Q: What does r2SCAN meta-GGA give for a neutral antimony antisite on the gallium site in GaAl2Sb3 (P3m1, no. 156) (24 atoms per supercell, pure elements as reference) (remark: doubtful)?
A: The defect formation energy is 1.99 eV.

Q: What does PW91 give for Sn substituting for Sb in a sheet of BiSbSeTe2 (1 in 4)?
A: The calculated largest energy gap near the Fermi level is 0.385 eV and the calculated electronic gap between occupied and empty levels is 0.000 eV.

Q: What does rev-vdW-DF2 give for a 2D form of α-GeSe (2-layer-thick film)?
A: The mean NN distance is 2.553 Å, the vertical height h between the lowest and highest atoms is 8.119 Å and the mean layer spacing is 5.545 Å.

Task: estimate the DFT (PBE) result for the (0 0 1) surface of β-Ag2Te (3.9 Å thick layer).
Answer: mean NN distance 2.717 Å, extent of the slab's atomic coordinates along the surface normal 2.542 Å and minimum distance between any two atoms 2.662 Å

Task: estimate the DFT-LDA result for Hf4SeS7 (P3m1, no. 156).
Answer: hole effective mass (harmonic mean over directions) 0.614 m₀

Task: estimate the r2SCAN meta-GGA result for HfNbN2 (P-6m2).
Answer: a-axis lattice constant 3.042 Å, lattice constant c 5.545 Å, mass density 11.19 g/cm^3, mean NN distance 2.226 Å and mean interatomic distance between hafnium and its 6 nearest neighbouring atoms 2.261 Å

Q: What does DFT (PBE) give for the (010) surface of SnSiO4 (Cmmm) (6.4 Å film)?
A: The VBM depth below vacuum is 7.49 eV.

As measured, Ni0.75Pt0.25 (alloy) has a saturation moment per atom of 0.44 μB.
Task: estimate the DFT (PBEsol) result for PtNi3 (P4/mmm, no. 123).
Answer: total magnetic moment per atom 0.53 μ_B/atom